Computed values

[PBEsol+SOC] ScBr3 in P63/m: hole mass (harmonic mean over directions) = 0.669 m_e
[r²SCAN] Ti2HfIr2CoAl2 in P-4m2, tetragonal (remark: without LO-TO splitting): highest zone-center phonon = 366 cm⁻¹